DFT results

vanadium ditelluride (VTe2) in P63mc by BEEF-vdW => average DOS within approximately ±0.2 eV of the Fermi level 0.844 states/eV per atom, spin polarisation of the electronic states near the Fermi level 72.44 %, largest single-site spin moment (m_max) 1.345 μB
silicon monotelluride (SiTe) in Fm-3m by r²SCAN-L => average DOS within approximately ±0.2 eV of the Fermi level 0.221 states/eV per atom, Fermi velocity averaged over the Fermi surface 6.625 10⁵ m/s